Simulation summary

r2SCAN run on GaAlB₂N₄ (Cm), -3% biaxial strain in the (100) plane finished: theoretical band gap = 4.43 eV
GW (G0W0 from PBE) run on ordered ZnS₀.₅Se₀.₅ (P3m1), at 2 GPa finished: theoretical band gap = 2.59 eV
GW (G0W0 from LDA) run on rutile HfO2 (P42/mnm) finished: theoretical band gap = 5.86 eV [experiment: HfO2 (monoclinic, P21/c): band gap 5.8 eV]
r2SCAN run on Ti3Ta3Al2C4 (P-3m1), +3% shear strain between [1-100] and [0001] finished: theoretical band gap = 0.00 eV
HSE06+D3(BJ) run on BaCaHf2O6 (P4/mmm) finished: theoretical band gap = 5.22 eV
HSE06@PBE run on HgPSe₂S, freestanding sheet finished: theoretical band gap = 2.32 eV
r2SCAN run on Pr₂CoTiO₆ (Fm3̄m) finished: theoretical band gap = 0.00 eV
PBEsol run on HfZrTiN₃ (P3m1), +1% biaxial strain in the (0001) plane, other dimensions held finished: theoretical band gap = 0.00 eV